First-principles data

Within r2SCAN+rVV10, NiAl(110) on Mo2C(110) (ζ-Fe2N structure) is found to have an ideal work of separation (W_sep) of 3.50 J/m^2, a W_ad (capped at 2γ_metal) of 3.50 J/m^2, an equilibrium contact angle of 41.1 deg and an equilibrium interfacial distance d_0 of 1.87 Å.
In₂O₃(100) covered by Cs₂PbCl₆(100) was studied in r2SCAN+rVV10 with HSE06 band edges, where its ΔE_v (Cs₂PbCl₆ relative to In₂O₃) equals -0.893 eV and its ΔE_c (Cs₂PbCl₆ relative to In₂O₃) equals -1.07 eV.
Ag(100)/CaS(100) was studied in r2SCAN+rVV10 with HSE06 band edges (remark: this method failed a lab check: a barrier's change between two metals on one substrate), where its Schottky barrier to the conduction band equals 1.11 eV and its Schottky barrier to the valence band equals 2.28 eV.
Within r2SCAN+rVV10 with HSE06 band edges, Pnma NiSi(111) on I4/mmm Bi2O2Se(101), fit 2 (remark: this method failed a lab check: a barrier's change between two metals on one substrate) is found to have a Schottky barrier to the conduction band of -0.408 eV and a Schottky barrier to the valence band of 1.36 eV.
Within HSE06 + spin-orbit coupling, an AlₓGa₁₋ₓN (x = 0.5625)/GaN heterostructure, strained to Al₀.₂₅Ga₀.₇₅N (101̄0) (remark: this method failed a lab check: barrier for holes) is found to have a ΔE_v (Al₀.₅₆₂₅Ga₀.₄₃₇₅N relative to GaN) of -0.418 eV.
Within r2SCAN+rVV10 with HSE06 band edges, Au(111)/rock salt-structured CaO(110) is found to have a Schottky barrier to the conduction band of 2.79 eV.
the Ir₃Mo/ZrO₂ interface was studied in r2SCAN with HSE06 band edges (remark: a learned potential made the glass; doubtful), where its Schottky barrier to the valence band equals 3.26 eV.
Within r2SCAN+rVV10, WSi₂(110)/hexagonal GaN(112̄0), lattice match 2 is found to have a d_min (film–substrate) of 1.82 Å and an interface dipole potential of -0.118 eV.
Within HSE06 + spin-orbit coupling, a Hg₀.₂₅Zn₀.₁₂₅Cd₀.₆₂₅S/InP heterostructure, strained to InP (110) is found to have a ΔE_v (Hg₀.₂₅Zn₀.₁₂₅Cd₀.₆₂₅S relative to InP) of -0.642 eV, a calculated bandgap of Hg₀.₂₅Zn₀.₁₂₅Cd₀.₆₂₅S of 1.61 eV and a calculated bandgap of InP of 1.38 eV.
Within r2SCAN, the Hf₃Ru/SiO₂ interface (remark: a learned potential made the glass) is found to have an effective metal work function of 3.81 eV, a Φ_m,vac (separated metal slab) of 3.41 eV and a W_sep (unrelaxed) of 2.83 J/m^2.
Within r2SCAN+rVV10 with HSE06 band edges, monolayer BiOI/TaS₂ (remark: this method failed a lab check: a barrier's change between two contacts, against spectra) is found to have a Schottky barrier to the conduction band of 1.20 eV and a Schottky barrier to the valence band of 0.851 eV.
Within r2SCAN+rVV10, Sr₂ZnN₂(001)/ZnAs(010) is found to have a separation work of 0.839 J/m^2, a d_min (film–substrate) of 1.85 Å and an interface dipole potential of -2.50 eV.
Within r2SCAN+rVV10, I4/mmm SrO2(001) on P63mc CdS(11-20) is found to have a separation work of 0.361 J/m^2, a d_min (film–substrate) of 2.88 Å and an interface dipole potential of -0.606 eV.
a β-Ga₂O₃/β-AlGaO₃ heterostructure, strained to β-Ga₂O₃ (001) was studied in a dielectric-dependent hybrid + spin-orbit coupling, where its ΔE_c (β-AlGaO₃ relative to β-Ga₂O₃) equals 0.863 eV, its calculated bandgap of β-Ga₂O₃ equals 5.04 eV and its calculated bandgap of β-AlGaO₃ equals 6.04 eV.
Within r2SCAN+rVV10, Ba₃P₄(010)/Ge(110) is found to have a separation work of 1.12 J/m^2, a d_min (film–substrate) of 2.39 Å and an interface dipole potential of -1.79 eV.
P63/mmc Zr2N2S(0001) on Fm-3m Be2C(111) was studied in r2SCAN+rVV10 with HSE06 band edges, where its ΔE_v (Zr₂N₂S relative to Be₂C) equals -1.13 eV and its ΔE_c (Zr₂N₂S relative to Be₂C) equals -1.61 eV.
Within r2SCAN+rVV10 with HSE06 band edges, tetragonal HfO₂(100) covered by InP(110) is found to have a ΔE_v (InP relative to HfO₂) of 3.07 eV and a ΔE_c (InP relative to HfO₂) of -1.85 eV.
Within r2SCAN+rVV10, hexagonal La(0001)/PbF₂(111) is found to have a d_min (film–substrate) of 2.21 Å and an interface dipole potential of -0.464 eV.
R-3m Bi2Se3(0001) on I41/a BaMoO4(112) was studied in r2SCAN+rVV10 with HSE06 band edges, where its ΔE_v (Bi₂Se₃ relative to BaMoO₄) equals 2.19 eV and its ΔE_c (Bi₂Se₃ relative to BaMoO₄) equals -3.11 eV.
P-43m Cu3TaTe4(110) on I-42d CuGaSe2(101) was studied in r2SCAN+rVV10 with HSE06 band edges, where its ΔE_v (Cu₃TaTe₄ relative to CuGaSe₂) equals -0.00130 eV and its ΔE_c (Cu₃TaTe₄ relative to CuGaSe₂) equals 0.268 eV.
Within r2SCAN+rVV10, Ti₂GaC(0001)/Al(111) is found to have a separation work of 3.70 J/m^2, a d_min (film–substrate) of 2.63 Å and a work function of Ti₂GaC minus that of Al of 0.717 eV.
Li(111)/cubic La(111) was studied in r2SCAN+rVV10, where its separation work equals 1.02 J/m^2, its d_min (film–substrate) equals 3.10 Å and its work function of Li minus that of La equals -0.500 eV.
TiO₂(101) (P4₂/mnm) covered by BaNiO₃(101̄0) was studied in r2SCAN+rVV10 with HSE06 band edges, where its ΔE_v (BaNiO₃ relative to TiO₂) equals 0.0962 eV and its ΔE_c (BaNiO₃ relative to TiO₂) equals -0.0815 eV.
Within r2SCAN+rVV10, Im-3m Mo(111) on P-3m1 Nd2O2S(0001) is found to have a d_min (film–substrate) of 2.01 Å and an interface dipole potential of 1.36 eV.
MoSe₂(0001) covered by InGaO₃(0001) was studied in r2SCAN+rVV10 with HSE06 band edges, where its ΔE_v (InGaO₃ relative to MoSe₂) equals -2.57 eV and its ΔE_c (InGaO₃ relative to MoSe₂) equals -0.673 eV.
Within r2SCAN, the SbTa/ZrO₂ interface (remark: a learned potential made the glass; this method failed a lab check: effective work function on HfO₂) is found to have an effective metal work function of 4.50 eV.
Within r2SCAN+rVV10, Fm-3m Al(110) on R-3 Ba2BiSbO6(10-14), fit 2 is found to have a d_min (film–substrate) of 1.75 Å and an interface dipole potential of 0.476 eV.
Within r2SCAN+rVV10, Cu₂SiS₃(010)/hexagonal MoTe₂(0001), lattice match 2 is found to have a separation work of 0.256 J/m^2, a d_min (film–substrate) of 3.52 Å and an interface dipole potential of 0.00347 eV.
Cmc21 Ge2ON2(100) on Pn-3m Cu2O(111) was studied in r2SCAN+rVV10 with HSE06 band edges, where its ΔE_v (Ge₂ON₂ relative to Cu₂O) equals -1.77 eV and its ΔE_c (Ge₂ON₂ relative to Cu₂O) equals 0.736 eV.
a CaₓPb₁₋ₓHfO₃ (x = 0.5)/SrₓPb₁₋ₓHfO₃ (x = 0.5) heterostructure, strained to Sr₀.₅Pb₀.₅HfO₃ (001) was studied in a dielectric-dependent hybrid + spin-orbit coupling (remark: this method failed a lab check: barrier for electrons), where its ΔE_c (Sr₀.₅Pb₀.₅HfO₃ relative to Ca₀.₅Pb₀.₅HfO₃) equals -0.306 eV.
Within r2SCAN+rVV10, Cd(0001)/SrCaGe(100) is found to have a d_min (film–substrate) of 2.89 Å and an interface dipole potential of 2.04 eV.
an In₀.₁₂₅Al₀.₁₈₇₅Ga₀.₆₈₇₅As/GaAs₁₋ₓPₓ (x = 0.1875) heterostructure, strained to GaAs (001) was studied in HSE06 + spin-orbit coupling, where its ΔE_c (GaAs₀.₈₁₂₅P₀.₁₈₇₅ relative to In₀.₁₂₅Al₀.₁₈₇₅Ga₀.₆₈₇₅As) equals 0.0692 eV, its ΔE_v (In₀.₁₂₅Al₀.₁₈₇₅Ga₀.₆₈₇₅As relative to GaAs₀.₈₁₂₅P₀.₁₈₇₅) equals 0.00658 eV, its calculated bandgap of In₀.₁₂₅Al₀.₁₈₇₅Ga₀.₆₈₇₅As equals 1.38 eV and its calculated bandgap of GaAs₀.₈₁₂₅P₀.₁₈₇₅ equals 1.46 eV.